First-principles data

| formula | case | theory | remark | ECN of Lu | maximum lutetium offset with respect to its site in the ideal structure [angstrom] | maximum oxygen offset with respect to its site in the ideal structure [angstrom] |
|---|---|---|---|---|---|---|
| perovskite modification of LaLuO₃ | epitaxial (110) film, in-plane biaxial strain of +2%, orthorhombic Pnma | r2SCAN+rVV10 | not checked against measurements | 6 | 0.00 | 0.72 |